SrZn4 in #63
functional: DFT (r2SCAN)
interband ε2 at 0.5 eV: 73
interband ε2 at 0.75 eV: 43
interband ε2 at 1 eV: 34
interband ε2 at 1.25 eV: 31
interband ε2 at 1.5 eV: 26
interband ε2 at 2 eV: 15

Ti3InH in #221
functional: DFT (r2SCAN)
interband ε2 at 3 eV: 13
interband ε2 at 5 eV: 9.5